Simulation summary

Task: estimate the transition-state theory on r2SCAN+rVV10 (no better than guessing on published processes) result for the initial uptake of MoCl5 after the inhibitor 1,3-diisopropylimidazol-2-ylidene (100 Pa; a layer with a one-molecule gap in each cell wherever it stays) on pristine W(110) compared with an amorphous Si$_{3}$N$_{4}$ surface carrying 4.3 NH$_{2}$ and 4.3 NH groups per nm² (precursor partial pressure 10 Pa) (remark: this method missed its lab check on sticking probabilities; first steps on ideal surfaces, not a film's selectivity; one patch of a glass that a learned potential made; the slab has a lower form; this approach missed its lab check on selectivity; uptake on Si3N4 may be too high; uptake on W(110) is rough).
Answer: log10 of the uptake rate ratio of W(110) to Si$_{3}$N$_{4}$ at 250 °C 0.0, log10 of the uptake rate ratio of W(110) to Si$_{3}$N$_{4}$ at 400 °C 0.1 and log10 of the uptake rate ratio of W(110) to Si$_{3}$N$_{4}$ at 550 °C 0.5